First-principles data

compound  space group  method  remark  result
IrB  Cmcm  DFT (LDA)  -  mean atomic volume 10.9 Å³ per atom
LiVF$_6$  C2/m  DFT-r2SCAN  -  lowest zone-centre optic mode frequency (negative when imaginary) -34.94 1/cm; mean electronic dielectric constant ε$_∞$ 2.426; n$_∞$ (orientational average) 1.558
CaNiSi2  R-3m  HISS  -  lowest zone-centre optic mode frequency (negative when imaginary) 131.8 1/cm
LiLuC2O6  R-3  WC  doubtful: it includes the strain energy of another functional's geometry  formation energy from the elements -2.20 eV per atom